Within r²SCAN+rVV10, MoO$_2$Cl$_2$ on defective single-layer MoS$_2$ (unsupported), with 1 in 16 S sites of the top S layer vacant (coverage 0.72 per nm², intact) (remark: at best metastable, as a reacted form is lower in r2SCAN+rVV10) is found to have a minimum nonbonded Mo(ads)···S(surf) distance of 3.53 Å, a maximum adsorption-induced Mo–Cl bond length change of 0.007 Å and a maximum adsorption-induced Mo–O bond length change of 0.004 Å.